Ga$_2$Al$_2$Sb$_3$As in #6
functional: DFT-PBE
atomic volume: 28.3 Å³/atom

MgIn$_2$HfO$_6$ in #164, Sb-on-Mg substitution (Sb$_{\mathrm{Mg}}$), on 1 of 4 sublattice sites
functional: optB88-vdW
remark: doubtful: it includes the strain energy of another functional's geometry
ΔE$_{sub}$: 3.58 eV